Computed values

r2SCAN+rVV10 gives ordered PrTe0.5S0.5 (R3m) a density of 6.49 g cm⁻³, a signed distance to the hull of all other phases (positive above) of -8 meV atom⁻¹ and a D(EF) of 0.09 per eV per atom. DFT-r2SCAN predicts that GdNi2Al3 (10-10) (P6/mmm) has a surface energy per unit area of 1.72 J m-2. DFT-r2SCAN predicts that epsilon1-tricopper germanide (Pmmn) has a density of 8.84 g cm⁻³, a signed distance to the hull of all other phases (positive above) of 15 meV atom⁻¹, an E_coh of 3.88 eV/atom and a D(EF) of 0.26 per eV per atom. DFT-r2SCAN gives LaCu4Al6 (Pbam) a rigidity modulus of 54 GPa and a Young's modulus of 137 GPa. r2SCAN+rVV10 gives elpasolite Cs2NaTbCl6 a bulk modulus B of 25 GPa. DFT-r2SCAN predicts that Ca2Pd4Ge3 (Cmce) has a mean atomic volume of 18.0 Å³ per atom. As measured, LaPO4 (P21/c) has a band gap of 8.7 eV. DFT-HSE06 gives monazite lanthanum(III) phosphate a calculated electronic band gap of 7.49 eV. r2SCAN+rVV10 gives WMo3Se8 (P-6m2) a density of 7.39 g cm⁻³, a signed distance to the hull of all other phases (positive above) of 0 meV atom⁻¹ and an E_coh of 4.72 eV/atom. DFT-r2SCAN predicts that the (100) surface of Hf5Zr5Ga6 (Amm2) (remark: on the ZrGa side of (100), next to Ga and Zr) has a r2SCAN dissociative adsorption energy of H2 (adjacent fragments) of -1.93 eV. r2SCAN+rVV10 predicts that a neutral Ge vacancy in Sc2GeTe4 (C2/m) has a change in net magnetic moment per vacancy of 0.00 μ_B. the study of adsorption in HSE06 (starting from r2SCAN+rVV10's structures) gives Ta3Se4 (10-10) (P6_3/m) an E_ads of OH (HSE06) of -2.50 eV, an O adsorption energy (HSE06) of -2.57 eV and an atomic oxygen adsorption energy minus OH adsorption energy with the HSE06 hybrid functional of -0.07 eV. DFT-r2SCAN gives NaZnP (P63/mmc) an ε_elec from r2SCAN of 7.90.